Simulation summary

compound  symmetry  case  method  remark  result
monoclinic HfO2  P2_1/c  W incorporated on the Hf sublattice complexed with La incorporated on the Hf sublattice, charge +2, spin 1/2, about C1 symmetry, nucleus: W with 7 O at 1.83 to 2.23 Å, part of the defect, 4.6 Å from the atom with the most spin  PBEsol on HSE06 geometries  transition-metal guests' couplings missed their lab check; the isotropic part lacks core polarization  axial part b of the tungsten-183 hyperfine interaction (A∥ = a_iso + 2b) 0.03 MHz
bare W(110)  -  O atom (in C4H10O2P; bonded to H and P, and to W of the surface) of reacted BuPO3H2 (split into C4H10O2P (on W) and OH (on W)), coverage 0.67 per nm²  PBEsol ΔSCF on r2SCAN+rVV10 geometries  not checked against measurements; other products may be lower  core-level O 1s binding-energy shift (relative to O bonded to H and P in gaseous BuPO3H2, after adding the adsorbate-free surface's work function) -1.47 eV
polar orthorhombic (Pca21) Hf0.5Zr0.5O2 with N on 3.12% of the anion sites and compensating vacancies on 1.56% of the O sites  -  (111) film at +2% biaxial strain, one quasi-random Hf16Zr16O61N2 cell, uniform polarization reversal with oxygen crossing the cation planes, through Pbcm  r2SCAN meta-GGA  the same calculation in r2SCAN+rVV10 missed its lab check; real films switch at far lower fields  intrinsic coercive field from the maximum slope of the switching path, forward 18.1 MV/cm; intrinsic coercive field from max. dE/dP along the path, backward switching 17.3 MV/cm
Ga-Zn-O in the amorphous phase (Ga:Zn at. ratio 1:1)  -  O atom (bonded to 2 Ga and 1 Zn; 3.24 Å from the defect) at interstitial H (charge +1; as a hydroxyl; nearest metals Ga at 2.4 Å, Ga at 2.5 Å, Ga at 2.6 Å, Zn at 2.9 Å and Zn at 3.1 Å)  r2SCAN meta-GGA  not checked against measurements; a learned potential made the glass; includes a lasting rearrangement of the glass; without the cell's charged background, about 0.2 eV higher per unit of positive charge; with the core hole its sign may differ  initial-state O 1s core-level binding energy shift relative to the O average in the defect-free film 0.51 eV; O 1s binding energy shift in the initial-state approximation, relative to the same atom without the defect -0.04 eV
amorphous SiO2 surface with 4.1 OH groups per nm²  -  band of the symmetric N-C stretch of CH3 bonded to N (one mode per cell) at the reacting site before the step O-H* + O-SiMe2(NMe2)* → (O)2SiMe2* + HNMe2 (earlier: SiMe2(NMe2)2 binds at O-H and loses NMe2 as HNMe2), cell area 1.5 nm²  r2SCAN+rVV10  such values missed their lab check in r2SCAN+rVV10; one small patch, and a learned potential made the glass  harm. freq. 965 1/cm
bare GaN(10-10)  -  I atom (bonded to Si, and to Ga of the surface; one of 2 alike) of intact adsorbed SiH2I2, coverage 1.01 per nm²  PBEsol ΔSCF on r2SCAN+rVV10 geometries  its lab check passed, but had no case like this; at best metastable, as a reacted form is lower  I 3d5/2 binding energy (referenced to the vacuum level of the adsorbate-free surface, calibrated to one measured line) 626.34 eV
Si(110), with one H on each top Si atom, then modified (added HCl: 1.6 per nm²)  -  recoil ejection of SiHCl2 from the surface, kick along the outward normal to the group SiHCl2 as a whole, which has 1 Si-Si bond to the surface and whose Si lies 1.09 Å below the highest atom, 1.25 nm² cell at 0 K  r2SCAN meta-GGA  Bader's method divides the host's own bonds unreliably  Bader partial charge on the recoil silicon atom before it is kicked 1.86 e; mean Bader charge on the bonded Si neighbors before the kick -0.01 e
the reaction SiH2CH3* → SiHCH3* + H* on Pt(111)  -  -  r2SCAN+rVV10//rev-vdW-DF2  the same calculation in rev-vdW-DF2 missed its lab check; no saddle was found on the path; a reactant or product has no intact minimum; further bonds break past the saddle  ΔE_max of the proposed path vs. adsorbed reactant 0.01 eV
the reaction Ru(C6H6)(tmm)* + O* → Ru(cyclo[CCHCHCHCHCH])(tmm)* + OH* on Ru(0001) precovered with 10.1 O per nm²  -  1.59 nm² cell, tmm: trimethylenemethane  rev-vdW-DF2  this method missed its lab check on clean surfaces' barriers; only an estimate, as no saddle converged; the clean surface's cell may differ in width  transition-state destabilisation relative to the clean surface, both energies referenced to the gas (positive = less stable) 1.14 eV
Si(OH)3–CH3 + HF (aqueous Si–C cleavage, low-k organosilicate cluster model)  -  no extra explicit H2O, [etchant] = 1 M, associative mechanism  ωB97M-V/C-PCM//B3LYP-D4  this method missed its lab check; the change with temperature is unreliable  log₁₀(k_TST/s⁻¹) per bond (80 °C, [etchant] = 1 M) -12.3
ZnF2(110) + 1 ZnF2 unit  -  ligand transfer F* + TiCl4 → Cl* + TiFCl3, which hands Cl to the added Zn atom (originally bonded to 5 F), 1.65 nm² surface cell  HSE06-D3(BJ)//r2SCAN+rVV10  not checked against measurements  most strongly bound state energy found, relative to the isolated reactants -2.01 eV
GeS2 in non-crystalline form  -  one Xe atom, at one cell's bottleneck, in a ring of 12 Ge and 12 S atoms, centred 2.73 Å from the nearest atom of the undisturbed glass, closest contact Xe to S 3.35 Å  PBE0-D3(BJ) on r2SCAN+rVV10 geometries  not checked against measurements; a learned potential made the glass; the top is approximate, as no saddle converged  activation energy for permeation, from the gas phase to the top of the easiest path through the glass 0.39 eV; diffusion energy barrier ΔE_diff (top of the easiest pathway through the glass, with the lowest-energy site as zero) 0.84 eV